At the r²SCAN on HSE06 geometries level, a defect pair of a Sr dopant on a Hf site and interstitial H (Sr$_{\mathrm{Hf}}$–H$_{\mathrm{i}}$) in monoclinic HfO$_2$ [P2$_1$/c, No. 14] (charge 0, spin 1/2, about C1 symmetry, nucleus: Hf with 7 O at 2.03 to 2.28 Å, 3.91 Å from the atom with the most spin) (remark: this charge is never the stable one) shows a net spin on the atom (in its Voronoi cell) of 0.006 electrons.
According to PBEsol on HSE06 geometries, a Ge dopant on a La site (Ge$_{\mathrm{La}}$) in hexagonal La$_2$O$_3$ (charge 0, spin 1/2, about C3v symmetry, nucleus: La with 7 O at 2.38 to 2.76 Å, 5.22 Å from the atom with the most spin, mean of 3 alike) (remark: this charge is never the stable one) has a net spin on the atom (in its Voronoi cell) of 0.001 electrons.
At the r²SCAN on HSE06 geometries level, a defect pair of a Cl dopant on a C site and a vanadium dopant on a Si site in 4H-SiC (4H polytype, charge -1, spin 3/2, on the hexagonal site of C and the hexagonal site of Si, about Cs symmetry, nucleus: Si with 4 C at 1.84 to 1.91 Å, 2.78 Å from the atom with the most spin) shows a net spin on the atom (in its Voronoi cell) of 0.071 electrons.
At the r²SCAN on HSE06 geometries level, a defect pair of an Y dopant on an Al site and a N vacancy defect (Y$_{\mathrm{Al}}$–Vac$_{\mathrm{N}}$) in AlN (charge +2, spin 1/2, about Cs symmetry, nucleus: N with 4 Al at 1.82 to 1.91 Å, 1.82 Å from the atom with the most spin, mean of 2 alike) shows a net spin on the atom (in its Voronoi cell) of 0.031 electrons.
At the PBEsol on HSE06 geometries level, Rh on Zr's site in monoclinic ZrO2 [P21/c] (charge +1, spin 1, about C1 symmetry, nucleus: Rh with 6 O at 1.82 to 2.14 Å, part of the defect and with the most spin) shows a net spin on the atom (in its Voronoi cell) of 0.998 electrons.
At the HSE06 level, Pt on Hf's site in HfZrO4 [Pc] (polar orthorhombic phase, Hf and Zr in alternate (001) planes, charge -3, spin 1/2, about C1 symmetry, nucleus: Hf with 7 O at 1.99 to 2.29 Å, 3.21 Å from the atom with the most spin) (remark: this charge is never the stable one) shows a net spin on the atom (in its Voronoi cell) of -0.005 electrons and a net d spin on the atom (in its PAW sphere) of -0.005 electrons.
At the HSE06 level, a Mn dopant on a Si site (Mn$_{\mathrm{Si}}$) in zinc-blende SiGe [F$\bar{4}$3m, No. 216] (an ordered alloy, charge +1, spin 1, about Td symmetry, nucleus: Ge with 4 Si at 2.40 to 2.41 Å, 6.07 Å from the atom with the most spin, mean of 12 alike) (remark: may be spin-contaminated) shows a net spin on the atom (in its Voronoi cell) of -0.025 electrons, a net s spin on the atom (in its PAW sphere) of -0.001 electrons, a net p spin on the atom (in its PAW sphere) of -0.017 electrons and a net d spin on the atom (in its PAW sphere) of -0.001 electrons.
According to r²SCAN on HSE06 geometries, a defect pair of a Si dopant on an As site and an As vacancy defect (Si$_{\mathrm{As}}$–Vac$_{\mathrm{As}}$) in GaAs (charge +1, spin 1/2, about Cs symmetry, nucleus: Ga with 3 As at 2.40 Å, 4.34 Å from the atom with the most spin, mean of 2 alike) (remark: this charge is never the stable one) has a net spin on the atom (in its Voronoi cell) of 0.082 electrons.
According to DD-PBE0 on HSE06 geometries, a Re dopant on an Al site (Re$_{\mathrm{Al}}$) in sapphire (Al$_2$O$_3$) (charge -1, spin 1/2, about C1 symmetry, nucleus: Re with 6 O at 2.08 to 2.13 Å, part of the defect and with the most spin) has a net spin on the atom (in its Voronoi cell) of 0.784 electrons.
According to r²SCAN on HSE06 geometries, a Sb-vacancy complex (Sb$_{\mathrm{Ge}}$–Vac$_{\mathrm{Ge}}$) in Ge (at the measured lattice, charge 0, spin 1/2, about Cs symmetry, nucleus: Ge with 4 Ge at 2.45 to 2.47 Å, 4.09 Å from the atom with the most spin) has a net spin on the atom (in its Voronoi cell) of 0.038 electrons.
At the DD-PBE0 on HSE06 geometries level, a defect pair of a Si antisite on the N site and a Si antisite on the N site (Si$_{\mathrm{N}}$–Si$_{\mathrm{N}}$) in β-Si$_3$N$_4$ (charge -1, spin 1/2, on the N site with 3 Si at a mean 1.73 Å and the N site with 3 Si at a mean 1.73 Å, about C1 symmetry, nucleus: Si with 3 N at 1.73 Å and 1 Si at 2.19 Å, 3.81 Å from the atom with the most spin) (remark: this charge is never the stable one) shows a net spin on the atom (in its Voronoi cell) of 0.013 electrons.
At the PBEsol on HSE06 geometries level, a defect pair of a Mg dopant on an In site and a P vacancy defect (Mg$_{\mathrm{In}}$–Vac$_{\mathrm{P}}$) in InP (charge +1, spin 1/2, about C3v symmetry, nucleus: P with 4 In at 2.52 to 2.59 Å, 2.52 Å from the atom with the most spin, mean of 3 alike) (remark: this charge is never the stable one) shows a net spin on the atom (in its Voronoi cell) of 0.029 electrons.
According to r²SCAN on HSE06 geometries, a defect pair of a Fe dopant on a Ga site and interstitial H (Fe$_{\mathrm{Ga}}$–H$_{\mathrm{i}}$) in β-Ga$_2$O$_3$ (charge 0, spin 2, on the Ga site with 6 O at a mean 2.00 Å, about C1 symmetry, nucleus: Fe with 6 O at 1.99 to 2.30 Å, part of the defect and with the most spin) has a net spin on the atom (in its Voronoi cell) of 3.661 electrons.
At the DD-PBE0 on HSE06 geometries level, a Cr dopant on a Ga site (Cr$_{\mathrm{Ga}}$) in GaP (charge 0, spin 3/2, about C3v symmetry, nucleus: Ga with 4 P at 2.35 to 2.36 Å, 3.81 Å from the atom with the most spin, mean of 3 alike) shows a net spin on the atom (in its Voronoi cell) of 0.006 electrons.
According to r²SCAN on HSE06 geometries, a defect pair of a Zr dopant on a Si site and interstitial Li (Zr$_{\mathrm{Si}}$–Li$_{\mathrm{i}}$) in quartz (SiO$_2$) [P3$_2$21, No. 154] (charge 0, spin 1/2, about C2 symmetry, nucleus: Si with 4 O at 1.59 to 1.62 Å, 3.2 Å from the atom with the most spin, mean of 2 alike) has a net spin on the atom (in its Voronoi cell) of 0.003 electrons.
According to r²SCAN on HSE06 geometries, a defect pair of substitutional Be and substitutional Be (Be$_{\mathrm{C}}$–Be$_{\mathrm{C}}$) in C [Fd$\bar{3}$m, No. 227] (charge 0, spin 1, about C3v symmetry, nucleus: C with 4 C at 1.52 to 1.55 Å, 1.52 Å from the atom with the most spin, mean of 6 alike) has a net spin on the atom (in its Voronoi cell) of 0.017 electrons.
According to DD-PBE0 on HSE06 geometries, a defect pair of a C dopant on a N site and a N antisite on the O site (C$_{\mathrm{N}}$–N$_{\mathrm{O}}$) in sinoite (Si$_2$N$_2$O) (charge -1, spin 1/2, about C1 symmetry, nucleus: Si with 1 O at 1.63 Å, 2 N at 1.72 to 1.74 Å and 1 C at 1.79 Å, 1.79 Å from the atom with the most spin) has a net spin on the atom (in its Voronoi cell) of 0.021 electrons.
At the DD-PBE0 on HSE06 geometries level, Pt on Si's site next to S on Si's site in diamond cubic Si [Fd-3m] (charge +1, spin 1/2, about C1 symmetry, nucleus: Si with 4 Si at 2.35 to 2.37 Å, 5.97 Å from the atom with the most spin) shows a net spin on the atom (in its Voronoi cell) of 0.025 electrons.
At the HSE06 level, a Cu dopant on a Mg site (Cu$_{\mathrm{Mg}}$) in MgO (charge +1, spin 1, about Oh symmetry, nucleus: Cu with 6 O at 2.03 Å, part of the defect and with the most spin) shows a net spin on the atom (in its Voronoi cell) of 1.024 electrons, a net s spin on the atom (in its PAW sphere) of -0.009 electrons, a net p spin on the atom (in its PAW sphere) of -0.015 electrons and a net d spin on the atom (in its PAW sphere) of 1.062 electrons.
At the PBEsol on HSE06 geometries level, a Mo dopant on a Ti site (Mo$_{\mathrm{Ti}}$) in rutile TiO$_2$ (charge 0, spin 1, about C2h symmetry, nucleus: Mo with 6 O at 1.97 to 2.05 Å, part of the defect and with the most spin) shows a net spin on the atom (in its Voronoi cell) of 1.189 electrons.
At the HSE06 level, P on Si's site next to Ti on Hf's site in HfSiO4 [I41/amd] (charge 0, spin 1/2, about C2v symmetry, nucleus: Hf with 8 O at 2.11 to 2.27 Å, 3.71 Å from the atom with the most spin, mean of 2 alike) shows a net spin on the atom (in its Voronoi cell) of 0.003 electrons and a net d spin on the atom (in its PAW sphere) of 0.003 electrons.
According to PBEsol on HSE06 geometries, a defect pair of an Al dopant on a Sn site and a Ga dopant on a Sn site (Al$_{\mathrm{Sn}}$–Ga$_{\mathrm{Sn}}$) in tetragonal rutile SnO$_2$ (charge -1, spin 1/2, about Cs symmetry, nucleus: Sn with 6 O at 2.06 to 2.09 Å, 4.75 Å from the atom with the most spin) has a net spin on the atom (in its Voronoi cell) of -0.001 electrons.